MgRuO$_{4}$ (P2/c, no. 13), (001) surface plane, d$_{slab}$ = 12.6 Å by HSE06 (remark: doubtful) → EA 6.15 eV
Hf$_{2}$S$_{3}$Te (C2/m, no. 12), two-dimensional crystal, 3-layer by HISS+SOC (remark: doubtful: this k-mesh is coarse for a metal) → EA 4.91 eV